{"compound": "amorphous 1:3:2 indium-gallium-zinc oxide", "system": "Ga atom (bonded to 5 O; 3.98 Å from the defect) at interstitial H (charge -1; as H on metal; nearest metals Zn at 1.8 Å, In at 1.8 Å, Ga at 2.6 Å, Zn at 2.9 Å and Zn at 3.0 Å)", "method": "r2SCAN", "remark": "such values missed their lab check; a learned potential made the glass; usually not the lowest form at this charge", "NQCC C_Q for Ga-71 [MHz]": -14.7, "electric-field-gradient (EFG) asymmetry η": 0.11}
{"compound": "a-InGaZnO4 model prepared by cooling at 270 K/ps", "system": "Ga atom (bonded to 4 O at 1.84 to 1.89 Å), no defects, quench #8", "method": "r²SCAN with semicore states", "remark": "such values missed their lab check; a learned potential made the glass", "NQCC C_Q for Ga-71 [MHz]": 19.3}
{"compound": "amorphous Ga2O3", "system": "Ga atom (neighbours O at 1.92, 1.94, 1.98 and 2.02 Å; H at 1.58 Å; nearest metal Ga at 3.00 Å; 1.58 Å from the defect) at interstitial H (charge -1; as H on metal; nearest metals Ga at 1.6 Å, Ga at 2.5 Å, Ga at 2.6 Å, Ga at 2.8 Å and Ga at 3.7 Å)", "method": "HSE06 on r²SCAN geometries", "remark": "such values missed their lab check; a learned potential made the glass; usually not the lowest form at this charge; includes a lasting rearrangement of the glass", "NQCC C_Q for Ga-71 [MHz]": -35.2, "electric-field-gradient (EFG) asymmetry η": 0.57}
{"compound": "non-crystalline In-Ga oxide of metal composition In:Ga = 1:2", "system": "Ga atom (bonded to 6 O at 1.87 to 2.13 Å), no defects, quench #2", "method": "r²SCAN with semicore states", "remark": "such values missed their lab check; a learned potential made the glass", "NQCC C_Q for Ga-71 [MHz]": -26.2}